Computed values

Crystal; Space group; Functional; Remark; Enthalpy of mixing ΔH_mix from the P2/m end members MgPb2SnS4 and MgPb2SnSe4 [meV/atom]
MgPb2SnSe2S2; P2/m; LC-ωPBE; doubtful: the cell and its end members may not have kept one structure; 20.24